Ga4Al2PAs5 in R3, Bi_As center (site 2 of 3), substituted fraction x = 1/20
functional: GGA-PBEsol
computed largest Eg near the Fermi energy: 0.731 eV
computed gap between the highest occupied and lowest unoccupied levels: 0.731 eV

WMoIr3Co3 in P-6m2, Mn_Co center, substituted fraction x = 1/9
functional: PET-OMat-S (machine-learned potential)
substitutional energy: 0.0 eV

(10-11) Pt2PdGe4 surface in R-3m, 10.2-Å-thick slab
functional: r²SCAN
surface energy γ: 0.8 J m-2

thallium trichlorostannate in P-1, Sn_i^{0} center, 30-atom simulation cell, with respect to the elemental phases
functional: r2SCAN+rVV10
defect formation energy: 1.6 eV

(001) SrRuPb2O6 surface in P21/c, 16.6-Å-thick slab
functional: HSE
magnetic moment: 0.2 μB per atom

(100) Sr2Pd2Ga surface in Immm, 6.5-Å-thick slab
functional: r²SCAN
electronic DOS in a window of about ±0.2 eV centered on the Fermi energy: 0.620 states/eV per atom

(010) Na2HOBr surface in P21/m, 7.4-Å-thick slab
functional: r²SCAN
valence band maximum below the vacuum level: 6.0 eV

Co3CdN in Pm-3m
functional: LDA (VWN)
electronic DOS in a window of about ±0.4 eV centered on the Fermi energy: 1.175 states/eV per atom
spin polarisation near the Fermi level: -31.80 %
maximum spin magnetic moment on a single atom: 0.862 Bohr magnetons